Within r²SCAN, hexagonal CoSn (space group No. 194) is found to have an E$_{f}$ of 0.17 eV atom⁻¹. As measured, CoSn (P6/mmm) has a formation enthalpy of -30.1 kJ/mol (298 K).
Within r²SCAN, orthorhombic In$_{2}$BN$_{2}$P (space group No. 44) is found to have an E$_{f}$ of -0.23 eV atom⁻¹.
Within vdW-DF2, HfTi5Mo2Ga4 (space group C2/m) (remark: doubtful: it includes the strain energy of another functional's geometry) is found to have an E$_{f}$ of -0.23 eV atom⁻¹.
Within GGA-PBEsol, CaYCuAg (space group F-43m) is found to have an E$_{f}$ of -0.19 eV atom⁻¹.
rhombohedral Cs$_{3}$K$_{2}$AuSb$_{2}$ (space group No. 166) was studied in rVV10, where its E$_{f}$ equals -0.56 eV atom⁻¹.
Within HSE, orthorhombic Mg$_{2}$HfTiAg$_{8}$ (space group No. 71) is found to have an E$_{f}$ of -0.05 eV atom⁻¹.
Within PET-OMAD-S (machine-learned potential), rhombohedral Na$_{2}$SrSnCl$_{6}$ (space group No. 146) is found to have an E$_{f}$ of -1.79 eV atom⁻¹.
Within SCAN+rVV10, monoclinic ScSbSe$_{3}$ (space group No. 11) (remark: doubtful: it includes the strain energy of another functional's geometry) is found to have an E$_{f}$ of -1.05 eV atom⁻¹.
Within r²SCAN, Sr2Ca2Ru4Si3Ge (space group I4mm) is found to have an E$_{f}$ of -0.65 eV atom⁻¹.
Within SG4, orthorhombic ordered Ta$_{3}$Mo$_{0.5}$W$_{1.5}$ (space group No. 38) is found to have an E$_{f}$ of -0.10 eV atom⁻¹.
Within r2SCAN+D3(BJ), RbVF3 (space group Pm-3m) is found to have an E$_{f}$ of -3.11 eV atom⁻¹.
Within rMS-RPBEl, fluorite-type lutetium dihydride (space group No. 225) is found to have an E$_{f}$ of -0.61 eV atom⁻¹. Experimentally, LuH2 (Fm-3m) has a formation enthalpy of -49.5 kcal/mol (from dissociation pressures).
Within HSE, tetragonal MnInAl$_{2}$ (space group No. 139) (remark: doubtful) is found to have an E$_{f}$ of 0.05 eV atom⁻¹.
Within LDA, rhombohedral Tl$_{2}$FBr (space group No. 166) (remark: doubtful: it includes the strain energy of another functional's geometry) is found to have an E$_{f}$ of -1.28 eV atom⁻¹.
Within r²SCAN, tetragonal Ag$_{2}$CdI$_{4}$ (silver tetraiodocadmate) (space group No. 111) is found to have an E$_{f}$ of -0.63 eV atom⁻¹.
Within r²SCAN, hexagonal NbSiC$_{2}$ (space group No. 186) is found to have an E$_{f}$ of 0.03 eV atom⁻¹.